Calculated properties

ZrTiTe₄ [No. 10] by PBE+D3(BJ) (remark: doubtful) → electronic DOS in a window of about ±0.2 eV centered on the Fermi energy 0.347 states/eV per atom
Ag [Fm-3m], (001) surface, 8.1 Å film by LDA → electronic DOS in a window of about ±0.2 eV centered on the Fermi energy 0.289 states/eV per atom
C49 ZrSi₂ (001) surface, thickness t = 7.3 Å by PBEsol (remark: doubtful) → electronic DOS in a window of about ±0.2 eV centered on the Fermi energy 0.385 states/eV per atom
Si₂CGe [No. 31] by PBE → electronic DOS in a window of about ±0.2 eV centered on the Fermi energy 0.133 states/eV per atom
O'3-NaNiO2 [C2/m], (100) surface, 10.0 Å film by PBEsol → electronic DOS in a window of about ±0.2 eV centered on the Fermi energy 0.266 states/eV per atom, spin polarization near EF -81.22 %, largest atomic spin magnetic moment 0.656 μ_B
Th₂SiGe, (010) slab, slab thickness of about 12 Å, surface indexed in the ordered cell by PBEsol → electronic DOS in a window of about ±0.2 eV centered on the Fermi energy 0.908 states/eV per atom
NbS₂ [No. 166], ultrathin sheet, 3 layers thick by LDA → electronic DOS in a window of about ±0.2 eV centered on the Fermi energy 0.577 states/eV per atom
C49-TiSi₂ (100) surface, thickness t = 3.5 Å by optB88-vdW → electronic DOS in a window of about ±0.2 eV centered on the Fermi energy 1.154 states/eV per atom
TaWN₂ (112̄0) surface [No. 156], thickness t = 4.5 Å by PBEsol → electronic DOS in a window of about ±0.2 eV centered on the Fermi energy 0.352 states/eV per atom
Li₂AgSn₂ (001) surface [No. 141], thickness t = 14.9 Å by PBE+D3(BJ) → electronic DOS in a window of about ±0.2 eV centered on the Fermi energy 0.424 states/eV per atom
YS, (001) slab, film thickness ~11 Å by LDA → electronic DOS in a window of about ±0.2 eV centered on the Fermi energy 0.516 states/eV per atom
VMn (110) surface [No. 221], thickness t = 6.1 Å by LDA (remark: doubtful) → electronic DOS in a window of about ±0.2 eV centered on the Fermi energy 1.156 states/eV per atom
HfWN₂ [No. 187] by PBEsol → electronic DOS in a window of about ±0.2 eV centered on the Fermi energy 0.297 states/eV per atom, average Fermi velocity 2.698 10⁵ m/s
ZrGaH₃ (001) surface [No. 63], thickness t = 10.9 Å by PBEsol (remark: doubtful: the cells may differ in a second way, such as a distortion that only some of them made, so their differences needn't come from the stated change) → electronic DOS in a window of about ±0.2 eV centered on the Fermi energy 0.165 states/eV per atom
CaF2-type NiSi₂ (111) surface, thickness t = 9.3 Å by PBEsol → electronic DOS in a window of about ±0.2 eV centered on the Fermi energy 0.322 states/eV per atom
CoAuSi₄ (112̄0) surface [No. 166], thickness t = 5.9 Å by LDA → electronic DOS in a window of about ±0.2 eV centered on the Fermi energy 0.451 states/eV per atom
ScZrCu₂ (110) surface [No. 123], thickness t = 9.0 Å by r2SCAN → electronic DOS in a window of about ±0.2 eV centered on the Fermi energy 1.051 states/eV per atom
TiMoSi₂ (010) surface [No. 11], thickness t = 8.0 Å by PBE → electronic DOS in a window of about ±0.2 eV centered on the Fermi energy 0.810 states/eV per atom
NiFe, (110) film, about 9 Å thick ({100} on the underlying cubic axes), with Cu for the outermost Fe by optB86b-vdW → electronic DOS in a window of about ±0.2 eV centered on the Fermi energy 0.888 states/eV per atom, spin polarization near EF -57.03 %, largest atomic spin magnetic moment 2.732 μ_B
Ru2FeSn [Fm-3m], (110) surface, 6.5 Å film by WC → electronic DOS in a window of about ±0.2 eV centered on the Fermi energy 1.063 states/eV per atom, spin polarization near EF 10.89 %, largest atomic spin magnetic moment 2.957 μ_B
ZrIr₃, (111) slab, thickness ≈ 9 Å, Ru substituted for the outermost Ir by PBE → electronic DOS in a window of about ±0.2 eV centered on the Fermi energy 1.230 states/eV per atom, spin polarization near EF 0.67 %, largest atomic spin magnetic moment 0.029 μ_B
RhAsI [P3m1] by PBE+D3(BJ) → electronic DOS in a window of about ±0.2 eV centered on the Fermi energy 0.493 states/eV per atom, average Fermi velocity 4.970 10⁵ m/s, GH 20.67 GPa, Hill Young's modulus EH 55.42 GPa, elastic stiffness constant C11 115.0 GPa, elastic stiffness constant C12 48.50 GPa
PtPdGeSi (010) surface [No. 26], thickness t = 12.2 Å by r2SCAN+SOC (remark: doubtful) → electronic DOS in a window of about ±0.2 eV centered on the Fermi energy 0.366 states/eV per atom
α-Al (110) surface, thickness t = 7.1 Å by PBE → electronic DOS in a window of about ±0.2 eV centered on the Fermi energy 0.394 states/eV per atom
L12 TaCo₃ (111) surface, thickness t = 8.3 Å by PBE → electronic DOS in a window of about ±0.2 eV centered on the Fermi energy 1.551 states/eV per atom
Sn₄As₃ [No. 166] by r2SCAN (remark: doubtful) → electronic DOS in a window of about ±0.2 eV centered on the Fermi energy 0.318 states/eV per atom
CrB, (001) slab, thickness ≈ 9 Å, W substituted for the outermost Cr by r2SCAN → electronic DOS in a window of about ±0.2 eV centered on the Fermi energy 0.693 states/eV per atom
EuGe2-type CaSi₂ [No. 164] by PBEsol → electronic DOS in a window of about ±0.2 eV centered on the Fermi energy 0.203 states/eV per atom, average Fermi velocity 6.585 10⁵ m/s
Sc₂Ni₂Sn (100) surface [No. 127], thickness t = 10.5 Å by r2SCAN → electronic DOS in a window of about ±0.2 eV centered on the Fermi energy 0.504 states/eV per atom
MnNbAs₂, (101̄0) slab, thickness ≈ 9 Å, Bi substituted for the outermost As by PBEsol → electronic DOS in a window of about ±0.2 eV centered on the Fermi energy 0.776 states/eV per atom, spin polarization near EF -38.06 %, largest atomic spin magnetic moment 3.343 μ_B
β-LiAg (110) surface [No. 221], thickness t = 6.7 Å by rSCAN → electronic DOS in a window of about ±0.2 eV centered on the Fermi energy 0.283 states/eV per atom
CoNiSi₄ (112̄0) surface [No. 166], thickness t = 3.8 Å by PBEsol → electronic DOS in a window of about ±0.2 eV centered on the Fermi energy 0.496 states/eV per atom